Computed values

r²SCAN+rVV10//rev-vdW-DF2 gives N(CH3)2 adsorbed on the η2-phase CuAl (001) surface, Al/Cu-terminated, in the b < c < a cell setting (slab cell with a surface area of 1.23 nm²) (remark: not checked against measurements; the surface itself rearranges; may be far too high, as forms that rebuild the surface were set aside) an E_f/adsorbate (mean) at 6.5 per nm², gas references CH4, NH3 and H2 of 1.92 eV.